First-principles data

AgZn2GaSe4 (I-42m) | derived from AMSET without the carriers' screening of phonons (r2SCAN's bands fitted to HSE06's, with spin-orbit coupling), and from the phonons' Boltzmann equation (r2SCAN) | peak figure of merit with holes at 600 K for the lattice scaled from 300 K 0.39
PaSc (R-3m) | r2SCAN+rVV10 | net magnetic moment 0.00 μB per atom
AlBN2 (Pmc21) | HSE06 | net magnetic moment 0.00 μB per atom
InAsO3 (R3m) | TASK | calculated excess of the least direct gap over the band gap in TASK 0.48 eV